Computed values

Q: What does r²SCAN+U give for MoWO$_{4}$ (Cmmm, no. 65)?
A: The mean electron mass is 0.61 electron masses.

Task: estimate the r²SCAN result for Li$_{3}$ClF$_{2}$ (Immm, no. 71).
Answer: mean electron mass 0.68 electron masses

Q: What does r²SCAN+rVV10 give for SnRbBrF$_{2}$ (P2$_{1}$/m, no. 11)?
A: The mean electron mass is 1.30 electron masses.

Task: estimate the r²SCAN+rVV10 result for chalcostibite CuSbS2 (Pnma).
Answer: mean electron mass 0.60 electron masses

Task: estimate the r²SCAN+rVV10 result for Pu2OBr8 (Immm).
Answer: mean electron mass 12.00 electron masses

Task: estimate the r²SCAN+U result for Cr$_{2}$SmLaO$_{8}$ (I$\bar{4}$m2, no. 119).
Answer: mean electron mass 4.10 electron masses

Task: estimate the r²SCAN result for MgNaKH$_{4}$ (Cmcm, no. 63).
Answer: mean electron mass 0.58 electron masses

Task: estimate the r²SCAN+U+rVV10 result for Fe$_{2}$CdTlBr$_{8}$ (P1, no. 1).
Answer: mean electron mass 18.00 electron masses

Q: What does r²SCAN give for Ca$_{3}$BCNBr$_{2}$ (Pnma, no. 62)?
A: The mean electron mass is 0.90 electron masses.

Task: estimate the r²SCAN result for Bi3TiSbO9 (P21).
Answer: mean electron mass 2.70 electron masses

Task: estimate the r²SCAN+U result for TiV3O9 (Cc).
Answer: mean electron mass 1.20 electron masses

Q: What does r²SCAN give for half-Heusler IrTaGe?
A: The mean electron mass is 0.30 electron masses.

Q: What does r²SCAN give for RePa$_{3}$Cs$_{2}$O$_{12}$ (R$\bar{3}$m, no. 166)?
A: The mean electron mass is 7.70 electron masses.

Q: What does r²SCAN give for NaGaSe$_{2}$O$_{6}$ (Pnma, no. 62)?
A: The mean electron mass is 0.75 electron masses.

Task: estimate the r²SCAN+rVV10 result for C16H10BrNO3 (P-1).
Answer: mean electron mass 2.50 electron masses

Task: estimate the r²SCAN result for LuRb$_{3}$Sb$_{2}$O$_{6}$ (P$\bar{3}$m1, no. 164).
Answer: mean electron mass 0.84 electron masses

Q: What does r²SCAN+rVV10 give for C$_{10}$H$_{10}$Li$_{2}$O$_{8}$S$_{2}$ (P2$_{1}$/c, no. 14)?
A: The mean electron mass is 5.40 electron masses.

Task: estimate the r²SCAN+U result for CaFeSi2O6 (C2/c).
Answer: mean electron mass 9.30 electron masses

Task: estimate the r²SCAN+U result for RbMgUCl6 (P-31c).
Answer: mean electron mass 11.00 electron masses

Task: estimate the r²SCAN+rVV10 result for NaB$_{3}$H$_{8}$ (sodium octahydridotriborate) (Pmmn, no. 59).
Answer: mean electron mass 0.69 electron masses

Q: What does r²SCAN+U give for TiNpFeO$_{6}$ (P4$_{2}$nm, no. 102)?
A: The mean electron mass is 5.40 electron masses.

Q: What does r²SCAN+U give for InTi2(PO4)3 (R-3c)?
A: The mean electron mass is 9.50 electron masses.

Task: estimate the r²SCAN result for TlIrEuH$_{6}$ (F$\bar{4}$3m, no. 216).
Answer: mean electron mass 0.48 electron masses

Task: estimate the r²SCAN result for RhErSr$_{3}$O$_{6}$ (R$\bar{3}$c, no. 167).
Answer: mean electron mass 5.60 electron masses